{"formula": "reaction SiH3CH3* → CH3* + SiH3* on Co/Si-terminated CoSi(100) precovered with 6.8 CH3 per nm²", "case": "1.17 nm² cell", "xc": "harmonic transition-state theory on RPBE//rev-vdW-DF2", "remark": "the layer rearranges into a higher form than its reference, and a lower one may exist; the reactant is unbound in this method, so this means little", "log10 of the forward rate constant in s⁻¹ (200 °C)": -5.2, "log10 of the forward rate constant in s⁻¹ (300 °C)": -2.1, "log10 of the forward rate constant in s⁻¹ (400 °C)": 0.1}
{"formula": "reaction Al(acac)I* → AlI* + acac* on Al-terminated Ni2Al3(10-11)", "case": "acac: acetylacetonate", "xc": "harmonic transition-state theory on optB88-vdW//rev-vdW-DF2", "remark": "the same calculation in rev-vdW-DF2 missed its lab check on barriers", "log10 of the forward rate constant in s⁻¹ (200 °C)": 1.9, "log10 of the forward rate constant in s⁻¹ (300 °C)": 4.0, "log10 of the forward rate constant in s⁻¹ (400 °C)": 5.5, "log10 of the backward rate constant in s⁻¹ (300 °C, per site at unit coverages)": 5.6}
{"formula": "dissociation of adsorbed CH₂CCHCO into adsorbed CHCCHCO and H on the Al/Ru-terminated RuAl(110) surface", "xc": "harmonic transition-state theory on RPBE//rev-vdW-DF2", "log10 of the forward rate constant in s⁻¹ (200 °C)": 12.8, "log10 of the forward rate constant in s⁻¹ (300 °C)": 12.8, "log10 of the forward rate constant in s⁻¹ (400 °C)": 12.9, "log10 of the backward rate constant in s⁻¹ (300 °C, per site at unit coverages)": 7.0}
{"formula": "the reaction SiH(CH3)3* → SiH(CH3)2* + CH3* on Mo(110) precovered with 2.3 acac per nm²", "case": "1.75 nm² cell, acac: acetylacetonate", "xc": "harmonic transition-state theory on rev-vdW-DF2", "remark": "this method missed its lab check on clean surfaces' barriers; the layer has a lower arrangement that the search missed; only an estimate, as no saddle converged; may be too fast, as any rise to the separated fragments isn't counted; further bonds break past the saddle", "log10 of the forward rate constant in s⁻¹ (200 °C)": -1.2, "log10 of the forward rate constant in s⁻¹ (300 °C)": 0.8, "log10 of the forward rate constant in s⁻¹ (400 °C)": 2.3, "log10 of the reaction probability per collision from the gas (300 °C, if the layer doesn't block it)": -11.5}
{"formula": "reaction Rh(Me-amd)(CO)2* → Rh(CO)2* + Me-amd* on Rh(111) precovered with 1.9 Me-amd per nm²", "case": "1.57 nm² cell, Me-amd: N,N'-dimethylacetamidinate", "xc": "harmonic transition-state theory on RPBE//rev-vdW-DF2", "remark": "the saddle has no imaginary mode on a rigid slab; the saddle is mainly another motion than the bond's breaking; may be too fast, as any rise to the separated fragments isn't counted", "log10 of the forward rate constant in s⁻¹ (200 °C)": 12.4, "log10 of the forward rate constant in s⁻¹ (300 °C)": 12.5, "log10 of the forward rate constant in s⁻¹ (400 °C)": 12.5, "log10 of the reaction probability per collision from the gas (300 °C, if the layer doesn't block it)": -7.9}
{"formula": "SiH₃Cl(ads) → SiH₃(ads) + Cl(ads) on WSi₂(112) (tetragonal, Si termination, Br precoverage 6.4 nm⁻²)", "case": "1.24 nm² cell", "xc": "harmonic transition-state theory on RPBE//rev-vdW-DF2", "remark": "the surface itself rearranges; the layer has a lower arrangement that the search missed; the layer rearranges into a higher form than its reference, and a lower one may exist; the reactant is unbound in this method, so this means little", "log10 of the forward rate constant in s⁻¹ (200 °C)": -15.8, "log10 of the forward rate constant in s⁻¹ (300 °C)": -11.1, "log10 of the forward rate constant in s⁻¹ (400 °C)": -7.7}
{"formula": "reaction AlH(CH₃)₂* → Al(CH₃)₂* + H* on Al-terminated Al₃Ta(110) precovered with 8.6 CH₃O per nm²", "case": "1.4 nm² cell", "xc": "harmonic transition-state theory on optB88-vdW//rev-vdW-DF2", "remark": "the same calculation in rev-vdW-DF2 missed its lab check on clean surfaces' barriers; the surface itself rearranges; the layer rearranges into a higher form than its reference, and a lower one may exist; an adsorbed state may be short-lived; the layer has a lower arrangement that the search missed; the barrier may be too low, as DFT didn't follow the whole path", "log10 of the forward rate constant in s⁻¹ (200 °C)": 6.2, "log10 of the forward rate constant in s⁻¹ (300 °C)": 7.3, "log10 of the forward rate constant in s⁻¹ (400 °C)": 8.0}
{"formula": "CpZrCl3(ads) + AlI₂(ads) → CpZrCl2(ads) + AlClI₂(ads) on Al-terminated D0_23 ZrAl₃(110)", "xc": "harmonic transition-state theory on RPBE//rev-vdW-DF2", "log10 of the forward rate constant in s⁻¹ (200 °C, per site at unit coverages)": 7.3, "log10 of the forward rate constant in s⁻¹ (300 °C, per site at unit coverages)": 8.1, "log10 of the forward rate constant in s⁻¹ (400 °C, per site at unit coverages)": 8.7, "log10 of the backward rate constant in s⁻¹ (300 °C, per site at unit coverages)": 3.9}
{"formula": "the reaction Ru(dmpd)2* → Ru(CH3C(CH)CHC(CH2)CH3)(dmpd)* + H* on Ru(10-15) precovered with 5.9 CO per nm²", "case": "1.69 nm² cell, dmpd: 2,4-dimethylpentadienyl", "xc": "harmonic transition-state theory on rev-vdW-DF2", "remark": "this method missed its lab check on clean surfaces' barriers; may be too fast, as any rise to the separated fragments isn't counted", "log10 of the forward rate constant in s⁻¹ (200 °C)": 12.9, "log10 of the forward rate constant in s⁻¹ (300 °C)": 12.9, "log10 of the forward rate constant in s⁻¹ (400 °C)": 12.9}
{"formula": "reaction SiH₃CH₃* → CH₃* + SiH₃* on Ni/Si-terminated NiSi(111) precovered with 6.9 Cl per nm²", "case": "1.16 nm² cell", "xc": "harmonic transition-state theory on rev-vdW-DF2", "remark": "this method missed its lab check on clean surfaces' barriers; the barrier may be too high, as the path starts above the reactants' lowest state; the saddle has no imaginary mode on a rigid slab; the layer rearranges into a higher form than its reference, and a lower one may exist", "log10 of the forward rate constant in s⁻¹ (200 °C)": -9.7, "log10 of the forward rate constant in s⁻¹ (300 °C)": -6.1, "log10 of the forward rate constant in s⁻¹ (400 °C)": -3.5, "log10 of the reaction probability per collision from the gas (300 °C, if the layer doesn't block it)": -19.2}
{"formula": "OCFO* → CFO* + O* on Cu(111)", "xc": "harmonic transition-state theory on r2SCAN+rVV10//rev-vdW-DF2", "remark": "the same calculation in rev-vdW-DF2 missed its lab check on barriers", "log10 of the forward rate constant in s⁻¹ (200 °C)": -7.5, "log10 of the forward rate constant in s⁻¹ (300 °C)": -4.0, "log10 of the forward rate constant in s⁻¹ (400 °C)": -1.5, "log10 of the backward rate constant in s⁻¹ (300 °C, per site at unit coverages)": 6.1}
{"formula": "reaction Mo((CH₃)₃CN)2* → Mo((CH₃)₃CN)* + (CH₃)₃CN* on Si-terminated Mo₅Si₃(110)", "xc": "harmonic transition-state theory on rev-vdW-DF2", "remark": "this method missed its lab check on barriers; no saddle, as the path falls straight to the products", "log10 of the forward rate constant in s⁻¹ (200 °C)": 12.1, "log10 of the forward rate constant in s⁻¹ (300 °C)": 12.1, "log10 of the forward rate constant in s⁻¹ (400 °C)": 12.1, "log10 of the backward rate constant in s⁻¹ (300 °C, per site at unit coverages)": 10.2}
{"formula": "the reaction NH3* + O* → NH2* + OH* on Al/Cu-terminated θ-CuAl2(101)", "xc": "harmonic transition-state theory on optB88-vdW//rev-vdW-DF2", "remark": "the same calculation in rev-vdW-DF2 missed its lab check on barriers; the surface itself rearranges", "log10 of the forward rate constant in s⁻¹ (200 °C, per site at unit coverages)": 5.4, "log10 of the forward rate constant in s⁻¹ (300 °C, per site at unit coverages)": 6.5, "log10 of the forward rate constant in s⁻¹ (400 °C, per site at unit coverages)": 7.3, "log10 of the backward rate constant in s⁻¹ (300 °C, per site at unit coverages)": 10.4}
{"formula": "decomposition SiIOCH(CH₃)₂* → CH₃CH(CH₃)O* + SiI* on Si/Ti-terminated C54-structured TiSi₂(131) (axes a < b < c)", "xc": "harmonic transition-state theory on rev-vdW-DF2", "remark": "this method missed its lab check on barriers", "log10 of the forward rate constant in s⁻¹ (200 °C)": 8.9, "log10 of the forward rate constant in s⁻¹ (300 °C)": 9.6, "log10 of the forward rate constant in s⁻¹ (400 °C)": 10.1, "log10 of the backward rate constant in s⁻¹ (300 °C, per site at unit coverages)": 6.3}
{"formula": "elementary step (CH₃)₃CNH₂* → CH₃C(CH₂)(CH₃)NH₂* + H* on Cl-covered Ir(111) with 6.8 preadsorbed Cl atoms per nm²", "case": "1.03 nm² cell", "xc": "harmonic transition-state theory on optB88-vdW//rev-vdW-DF2", "remark": "the same calculation in rev-vdW-DF2 missed its lab check on clean surfaces' barriers; may be too fast, as any rise to the separated fragments isn't counted", "log10 of the forward rate constant in s⁻¹ (200 °C)": 5.8, "log10 of the forward rate constant in s⁻¹ (300 °C)": 7.0, "log10 of the forward rate constant in s⁻¹ (400 °C)": 7.8}
{"formula": "acac(ads) + H₂O₂(ads) → Hacac(ads) + OOH(ads) on Co(0001)", "case": "Hacac: acetylacetone (enol), acac: acetylacetonate", "xc": "harmonic transition-state theory on r2SCAN+rVV10//rev-vdW-DF2", "remark": "the same calculation in rev-vdW-DF2 missed its lab check on barriers; its magnetic state may differ from rev-vdW-DF2's; only an estimate, as no saddle converged; a reactant or product has no intact minimum; further bonds break past the saddle", "log10 of the forward rate constant in s⁻¹ (200 °C, per site at unit coverages)": 4.8, "log10 of the forward rate constant in s⁻¹ (300 °C, per site at unit coverages)": 5.9, "log10 of the forward rate constant in s⁻¹ (400 °C, per site at unit coverages)": 6.8}